r2SCAN+rVV10 run on cubic IrGe2 in Fm-3m, no. 225 (remark: doubtful) finished: mean Fermi speed = 7.504 10⁵ m/s
r2SCAN+rVV10 run on tetragonal Hf4Mn in I4/m, no. 87 finished: V/N = 19.4 Å3/atom